Computed values

compound, system, functional, remark, minimum energy thermochemically required for the reaction at 0 K [eV]
gas-phase ion-pair formation e⁻ + RuCpH(CO) → RuCp(CO)⁺ + H⁻ + e⁻, -, PBE0-D3(BJ)//ωB97X-D3(BJ), not checked against measurements, 8.80
electron-induced dipolar dissociation of gaseous SOBr into O⁻ and SBr⁺, -, CCSD(T)//ωB97X-D3(BJ), not checked against measurements, 12.55
formation of the C6H6⁺ fragment ion via e⁻ + Mo(C6H6) → Mo + C6H6⁺ + 2e⁻ in the gas phase, -, CCSD(T)//ωB97X-D3(BJ), not checked against measurements; a large triples correction, 10.54
gas-phase dissociative ionization e⁻ + LaCp3 → LaCp2 + Cp⁺ + 2 e⁻, -, ωB97M-V//ωB97X-D3(BJ), not checked against measurements, 12.70
gas-phase dissociative ionization e⁻ + InMe2(CF3) → InMe(CF3) + CH3⁺ + 2 e⁻, -, r2SCAN-D4//ωB97X-D3(BJ), not checked against measurements, 12.57
gas-phase dissociative ionization e⁻ + GaMe2F → GaMe2⁺ + F + 2 e⁻, -, B2GP-PLYP-D3(BJ)//ωB97X-D3(BJ), not checked against measurements, 11.71
dissociative electron attachment to gas-phase WHCl4 yielding Cl⁻ and WHCl3, -, CCSD(T)//ωB97X-D3(BJ), not checked against measurements, -0.67
gas-phase dissociative ionization e⁻ + BMe2(OAc) → BMe(OAc)⁺ + CH3 + 2 e⁻, -, B2GP-PLYP-D3(BJ)//ωB97X-D3(BJ), not checked against measurements, 9.91
the gas-phase dissociative electron attachment e⁻ + Be(OH)2 → Be(OH)⁻ + OH, -, CCSD(T)//ωB97X-D3(BJ), not checked against measurements, 5.13
the gas-phase dissociative ionization e⁻ + NiOI → NiI⁺ + O + 2 e⁻, -, ωB97M-V//ωB97X-D3(BJ), "not checked against measurements; unsure, as CCSD(T) disagrees; a ground state's spin is unsure", 11.55
the gas-phase dissociative electron attachment e⁻ + Si(NMe2)(OMe)2 → Si(OMe)2 + NMe2⁻, -, PBE0-D3(BJ)//ωB97X-D3(BJ), not checked against measurements, 1.57
gas-phase dissociative ionization e⁻ + HfCpMe → HfMe⁺ + Cp + 2 e⁻, -, B2GP-PLYP-D3(BJ)//ωB97X-D3(BJ), not checked against measurements, 10.84
gas-phase EI fragmentation WF6 + e⁻ → [WF5]⁺ + F + 2e⁻, -, CCSD(T)//ωB97X-D3(BJ), not checked against measurements; some of this molecule's thresholds have a large triples correction, 14.12
dissociative electron attachment to gas-phase GeCl3(OH) yielding Cl⁻ and GeCl2(OH), -, PBE0-D3(BJ)//ωB97X-D3(BJ), not checked against measurements, 0.29
the gas-phase dissociative ionization e⁻ + WCl5(OH2) → WCl4(OH2)⁺ + Cl + 2 e⁻, -, B2GP-PLYP-D3(BJ)//ωB97X-D3(BJ), not checked against measurements, 10.35
gas-phase dissociative electron attachment e⁻ + Ru(allyl)I → Ru(allyl)⁻ + I, -, r2SCAN-D4//ωB97X-D3(BJ), not checked against measurements; a ground state's spin is unsure; lacks the spin-orbit correction, 2.99
the gas-phase dissociative electron attachment e⁻ + SiF3(OEt) → SiF2(OEt)⁻ + F, -, CCSD(T)//ωB97X-D3(BJ), not checked against measurements, 5.06
the gas-phase dissociative ionization e⁻ + 4-CF3C6H4NH2 → C7H6F2N⁺ (SMILES Nc1ccc([C](F)F)cc1) + F + 2 e⁻, parent molecule: 4-(trifluoromethyl)aniline, r2SCAN-D4//ωB97X-D3(BJ), -, 10.90
gas-phase dissociative ionization e⁻ + BHMe → BMe + H⁺ + 2 e⁻, -, ωB97M-V//ωB97X-D3(BJ), not checked against measurements, 16.50
the gas-phase dissociative electron attachment e⁻ + nPr → C3H6 + H⁻, parent molecule: propyl radical, B2GP-PLYP-D3(BJ)//ωB97X-D3(BJ), not checked against measurements, 0.86
the gas-phase dissociative electron attachment e⁻ + MeSH → CH3⁻ + SH, parent molecule: methanethiol, CCSD(T)//ωB97X-D3(BJ), not checked against measurements, 3.04
gas-phase dissociative electron attachment e⁻ + Ti(NEtMe) → Ti + NEtMe⁻, -, B2GP-PLYP-D3(BJ)//ωB97X-D3(BJ), not checked against measurements; a ground state's spin is unsure, 2.15
the gas-phase ion-pair formation e⁻ + AlH2(NH3) → AlH2⁻ + NH3⁺ + e⁻, -, ωB97M-V//ωB97X-D3(BJ), not checked against measurements, 9.93
WF4⁺ + OH + 2e⁻ channel in electron ionization of gas-phase WF4(OH), -, ωB97M-V//ωB97X-D3(BJ), not checked against measurements, 12.96